Calculated properties

r²SCAN+rVV10 with HSE06 band edges predicts that the Lu2SiO5(10-1)/InP(110) interface has a VBO (Lu2SiO5 − InP) of -2.42 eV and a CBO (Lu2SiO5 − InP) of 2.72 eV.
r²SCAN+rVV10 with HSE06 band edges gives the InBr(010)/hexagonal MoTe2(0001) interface, lattice match 2 a VBO (InBr − MoTe2) of 0.492 eV and a CBO (InBr − MoTe2) of 0.590 eV.
r²SCAN+rVV10 with HSE06 band edges gives the NaI(100)/ZnSnSb2(100) interface a VBO (NaI − ZnSnSb2) of -1.73 eV and a CBO (NaI − ZnSnSb2) of 2.38 eV.
r²SCAN+rVV10 with HSE06 band edges gives the NaTmS2(10-14)/CuInSe2(110) interface (remark: 4f levels left out) a VBO (NaTmS2 − CuInSe2) of -1.38 eV and a CBO (NaTmS2 − CuInSe2) of 1.04 eV.
r²SCAN+rVV10 with HSE06 band edges predicts that the Cu3VSe4(110)/WS2(0001) interface has a VBO (Cu3VSe4 − WS2) of 0.772 eV and a CBO (Cu3VSe4 − WS2) of 0.965 eV.
r²SCAN+rVV10 with HSE06 band edges gives Pm-3m PbTiO3(110) on Ia-3 Gd2O3(110) (remark: 4f levels left out) a VBO (PbTiO3 − Gd2O3) of 1.46 eV and a CBO (PbTiO3 − Gd2O3) of -1.23 eV.
r²SCAN+rVV10 with HSE06 band edges predicts that the SiS2(010)/MoSe2(0001) interface has a VBO (SiS2 − MoSe2) of -1.58 eV and a CBO (SiS2 − MoSe2) of 0.898 eV.
r²SCAN+rVV10 with HSE06 band edges predicts that the CuAlSe2(103)/CuInSe2(103) interface has a VBO (CuAlSe2 − CuInSe2) of -0.289 eV and a CBO (CuAlSe2 − CuInSe2) of 1.28 eV.
r²SCAN+rVV10 with HSE06 band edges predicts that the Na2Se(111)/Na2S(111) interface has a VBO (Na2Se − Na2S) of 0.623 eV and a CBO (Na2Se − Na2S) of -0.0154 eV.
r²SCAN+rVV10 with HSE06 band edges gives the MoSe2(0001)/GdScO3(110) interface (remark: 4f levels left out) a VBO (MoSe2 − GdScO3) of 0.825 eV and a CBO (MoSe2 − GdScO3) of -4.06 eV.
r²SCAN+rVV10 with HSE06 band edges predicts that the Cs2PbCl6(110)/AgLaOS(001) interface, lattice match 2 has a VBO (Cs2PbCl6 − AgLaOS) of -2.30 eV and a CBO (Cs2PbCl6 − AgLaOS) of -2.27 eV.
r²SCAN+rVV10 with HSE06 band edges gives the CdSnP2(110)/cubic CdS(110) interface a VBO (CdSnP2 − CdS) of 1.03 eV and a CBO (CdSnP2 − CdS) of 0.115 eV.
r²SCAN+rVV10 with HSE06 band edges gives P4/nmm BaZrN2(001) on Pm-3m Na3OCl(100) a VBO (BaZrN2 − Na3OCl) of 2.35 eV and a CBO (BaZrN2 − Na3OCl) of 0.674 eV.
r²SCAN+rVV10 with HSE06 band edges gives the hexagonal CdS(11-20)/SiO2(100) (P4_12_12) interface, lattice match 2 a VBO (CdS − SiO2) of 2.22 eV and a CBO (CdS − SiO2) of -3.14 eV.
r²SCAN+rVV10 with HSE06 band edges gives I4/mmm Na3PaF8(110) on I-42d CuGaS2(110) a VBO (Na3PaF8 − CuGaS2) of -5.05 eV and a CBO (Na3PaF8 − CuGaS2) of -0.922 eV.
r²SCAN+rVV10 with HSE06 band edges predicts that the tetragonal ZrO2(001)/BaTiF6(10-10) interface has a VBO (ZrO2 − BaTiF6) of 2.04 eV and a CBO (ZrO2 − BaTiF6) of 1.10 eV.
r²SCAN+rVV10 with HSE06 band edges gives P-3m1 ZrS2(0001) on R-3c TeO3(0001) a VBO (ZrS2 − TeO3) of 2.02 eV and a CBO (ZrS2 − TeO3) of 0.542 eV.
Experimentally, the interface of MoTe2 with MoS2 has a valence band offset of 0.9 eV (in size, atomically thin van der Waals heterostructure, XPS and UV-Vis absorption) and a conduction band offset of 0.46 eV (in size, atomically thin van der Waals heterostructure, XPS and UV-Vis absorption). r²SCAN+rVV10 with HSE06 band edges gives the hexagonal MoS2(0001)/hexagonal MoTe2(0001) interface a VBO (MoS2 − MoTe2) of -0.322 eV and a CBO (MoS2 − MoTe2) of -0.0840 eV.
r²SCAN+rVV10 with HSE06 band edges gives P4/nmm AgLaOS(001) on Fm-3m NiO(100) a VBO (AgLaOS − NiO) of 1.40 eV and a CBO (AgLaOS − NiO) of -0.836 eV.
r²SCAN+rVV10 with HSE06 band edges gives P63/mmc LiNbO2(0001) on Fm-3m LiF(100) a VBO (LiNbO2 − LiF) of 6.70 eV and a CBO (LiNbO2 − LiF) of -2.79 eV.
r²SCAN+rVV10 with HSE06 band edges gives the InAs(110)/MnS(100) interface a VBO (InAs − MnS) of 0.0369 eV and a CBO (InAs − MnS) of -2.49 eV.
r²SCAN+rVV10 with HSE06 band edges gives the Ba2SnO4(001)/SiC(110) (F-43m) interface a VBO (Ba2SnO4 − SiC) of -2.25 eV and a CBO (Ba2SnO4 − SiC) of -0.0499 eV.
r²SCAN+rVV10 with HSE06 band edges predicts that the c-BN(110)/La2O2Te(103) interface has a VBO (BN − La2O2Te) of -2.76 eV and a CBO (BN − La2O2Te) of 0.413 eV.
r²SCAN+rVV10 with HSE06 band edges gives Fm-3m CdO(100) on Immm Li2PdO2(001) a VBO (CdO − Li2PdO2) of -0.178 eV and a CBO (CdO − Li2PdO2) of -2.55 eV.